Computed values

According to r2SCAN+rVV10, the etch step (*O)SiF3 + H2(g) → *OH + SiHF3(g) (H2 breaking the last Si-O back bond; once the site has reacted with 2 HF) on a-SiO2 surface with OH coverage of 4.1 nm⁻² (scission of the 1.60 Å bond at the Si with starting bonds Si-F 1.56, 1.57, 1.57 Å and Si-O 1.60 Å, in-plane cell area 1.45 nm²) (remark: one patch of a glass that a learned potential made; one site of one small amorphous model; the surface is metastable, as it has a lower form) has a Si-H distance at the transition state (a bond that the reaction forms) of 1.63 Å, a O-H distance at the transition state (a bond that the reaction forms) of 1.17 Å, a scissile H–H bond length in the transition-state geometry of 1.10 Å, a silicon–oxygen separation in the transition state for the bond that breaks of 1.79 Å and a lower-bound value of the transition structure's imaginary frequency of 1249 cm⁻¹.